DFT results

4H-carborundum, chromium-for-silicon substitution (Cr_Si), 4H polytype, charge +1, spin 1/2, on the hexagonal site of Si, about C1 symmetry, nucleus: Si with 4 C at 1.88 to 1.90 Å, 3.1 Å from the atom with the most spin, mean of 2 alike by PBEsol on HSE06 geometries (remark: the isotropic part lacks core polarization) => ²⁹Si isotropic hyperfine coupling constant -35.2 MHz, ²⁹Si anisotropic HFCC A_aniso (A∥ = A_iso + 2A_aniso) -2.68 MHz
c-elemental silicon, scandium interstitial (Scᵢ), charge +1, spin 1, about C3v symmetry, nucleus: Si with 4 Si at 2.35 to 2.48 Å and 1 Sc at 2.77 Å, 2.77 Å from the atom with the most spin, mean of 3 alike by HSE06 (remark: the ground state is unsure; the isotropic part lacks core polarization) => ²⁹Si isotropic hyperfine coupling constant 4.05 MHz, ²⁹Si anisotropic HFCC A_aniso (A∥ = A_iso + 2A_aniso) -1.67 MHz
β-trisilicon tetranitride, complex formed by a carbon-for-nitrogen substitution and a boron-for-silicon substitution (C_N–B_Si), charge +1, spin 1/2, on the N site with 3 Si at a mean 1.73 Å, about C1 symmetry, nucleus: Si with 4 N at 1.70 to 1.91 Å, 2.71 Å from the atom with the most spin by DD-PBE0 on HSE06 geometries (remark: the isotropic part lacks core polarization) => ²⁹Si isotropic hyperfine coupling constant -20.3 MHz, ²⁹Si anisotropic HFCC A_aniso (A∥ = A_iso + 2A_aniso) -2.10 MHz
alpha-quartz silicon(IV) oxide, iridium-for-silicon substitution (Ir_Si), charge +2, spin 1/2, about C2 symmetry, nucleus: Si with 4 O at 1.58 to 1.74 Å, 3.2 Å from the atom with the most spin, mean of 2 alike by r²SCAN on HSE06 geometries (remark: the isotropic part lacks core polarization) => ²⁹Si isotropic hyperfine coupling constant -4.06 MHz, ²⁹Si anisotropic HFCC A_aniso (A∥ = A_iso + 2A_aniso) -0.95 MHz